[DFT-PBE] Mg3ZnO4 (Pm-3m), Al substituting for Zn, 1 in 4 (remark: doubtful: it includes the strain energy of another functional's geometry): substitution energy = -1.92 eV
[r2SCAN+D4] monoclinic ordered Mg0.5Zn0.5O (C2/m), neutral missing O atom (next to 4 Mg and 2 Zn), 24-atom cell, from the pure elements (remark: doubtful: it includes the strain energy of another functional's geometry): formation energy = 6.23 eV
[DFT-PBEsol] rhombohedral RuCuAl4 (R-3m): lattice constant a = 4.079 Å, lattice constant c = 20.27 Å
[DFT-PBE] tetragonal LaBiAl2O6(100) (I-42m), 10.7 Å film: surface energy = 1.09 J/m²
[PW91] Cs3BrI2 (Cmmm), (100) surface, 12.6 Å film (remark: doubtful: it includes the strain energy of another functional's geometry): surface energy = 0.11 J/m²
[PET-OMAD-S (machine-learned potential)] InGaAl2S6 (Cm): volume = 19.9 Å³ per atom
[EAM (force field)] Fe2PtPd (Pmmm): volume = 13.0 Å³ per atom
[AM05] FeNi2 (I4/mmm), (110) surface, 8.9 Å film: net magnetic moment = 1.35 μB per atom
[SevenNet-0 (machine-learned potential)] GaSe, neutral Se vacancy in a sheet, 64-atom cell, Ga-rich: formation energy = 0.80 eV
[DFT-PBEsol] MgZnTe2 (P-4m2), Ga substituting for Zn, 1 in 8: substitution energy = 1.03 eV
[SevenNet-0 (machine-learned potential)] orthorhombic GeWO5 (Pmc21): shear modulus (Hill average) = 24.75 GPa, Young's modulus (Hill average) = 59.61 GPa, highest zone-centre vibration of the computed cell = 944.7 cm⁻¹
[MACE-MPA-0+D3(BJ) (machine-learned potential)] monoclinic Ag3In2BiO6(010) (C2/m), 5.1 Å film: surface energy = 1.00 J/m²
[SevenNet-0 (machine-learned potential)] TaMo (Cmmm), (100) surface, 9.6 Å film: surface energy = 2.78 J/m²
[DFT-PBE] trigonal HfZr2N3 (P-3m1), neutral N self-interstitial, 24-atom cell: density of states within about 0.4 eV of the Fermi level = 0.261 states/eV per atom
[PBE+D3] cubic LuH2: density of states within about 0.2 eV of the Fermi level = 0.194 states/eV per atom, mean Fermi velocity = 7.208 10⁵ m/s
[HSE06@PBE] Ta2O5 (Cmmm), (100) surface, 3.9 Å film: ionization potential = 7.99 eV